Calculated properties

crystal & case & method & remark & 200 °C forward rate constant per site at unit coverages, log10(k/s⁻¹) & 300 °C forward rate constant per site at unit coverages, log10(k/s⁻¹) & 400 °C forward rate constant per site at unit coverages, log10(k/s⁻¹) & log10 of the reverse rate constant in s⁻¹ at 300 °C, per site at unit coverages \\
\hline
reaction Al(CH3CH(CH2)CH3)3Cl* + Ni(tmeda)Cl* → Ni(CH3CH(CH2)CH3)(tmeda)Cl* + Al(CH3CH(CH2)CH3)2Cl* on Al-terminated Ni2Al3(10-11) & tmeda: tetramethylethylenediamine & harmonic transition-state theory on optB88-vdW//rev-vdW-DF2 & the same calculation in rev-vdW-DF2 missed its lab check on barriers; only an estimate, as no saddle converged; further bonds break past the saddle & -13.9 & -8.9 & -5.8 & 13.1 \\